## kyawthuite (BiSbO<sub>4</sub>)
r2SCAN+D3 results
remark: the highest of several in any direction
ω<sub>LO</sub>(Γ): 756 cm⁻¹

## KTaO3 (Pm-3m)
revPBE results
remark: the highest of several
ω<sub>LO</sub>(Γ): 739 cm⁻¹

## ZrSnS<sub>3</sub> (Pnma)
DFT (r2SCAN) results
remark: the highest of several in any direction
ω<sub>LO</sub>(Γ): 334 cm⁻¹

## NaCl-type YbS
RPBE results
remark: the same as its TO mode, since it is a metal in this method
ω<sub>LO</sub>(Γ): 195 cm⁻¹
expt.: zone-centre LO phonon = 272 cm⁻¹ (300 K)

## tetragonal NdVO<sub>4</sub>
revPBE results
remark: the highest of several in any direction
ω<sub>LO</sub>(Γ): 901 cm⁻¹

## rock-salt EuTe (Fm-3m)
DFT (PBE) results
remark: the same as its TO mode, since it is a metal in this method
ω<sub>LO</sub>(Γ): 109 cm⁻¹
expt.: EuTe (phase not stated): zone-centre LO phonon = 145 cm⁻¹ (1.8 K, resonant Raman scattering)

## orthorhombic Cs<sub>2</sub>SO<sub>4</sub>
PBE0 results
remark: the highest of several in any direction
ω<sub>LO</sub>(Γ): 1180 cm⁻¹

## cubic SrTiO<sub>3</sub>
DFT (PBE) results
remark: the highest of several
ω<sub>LO</sub>(Γ): 731 cm⁻¹

## layered LiCoO2 (R-3m, no. 166)
revPBE+D3 results
remark: the highest of several in any direction
ω<sub>LO</sub>(Γ): 642 cm⁻¹

## SbSeI (Pnma)
DFT (r2SCAN) results
remark: the highest of several in any direction
ω<sub>LO</sub>(Γ): 225 cm⁻¹

## rhombohedral Sb<sub>2</sub>Te<sub>3</sub>
r2SCAN+D4 results
remark: the highest of several in any direction
ω<sub>LO</sub>(Γ): 164 cm⁻¹

## K<sub>3</sub>YF<sub>6</sub> (P2<sub>1</sub>/c)
r2SCAN+D4 results
remark: the highest of several in any direction
ω<sub>LO</sub>(Γ): 473 cm⁻¹